Computed values

According to ωB97M-V//ωB97X-D3(BJ), gaseous NbF4(NHtBu) (name: (tert-butylamido)tetrafluoroniobium) has an energy of the optimised anion relative to the vertically formed anion of -0.55 eV. At the ωB97M-V//ωB97X-D3(BJ) level, gaseous TaCl4(NiPr2) (name: tetrachloro(diisopropylamido)tantalum) shows an energy of the optimised anion relative to the vertically formed anion of -0.25 eV.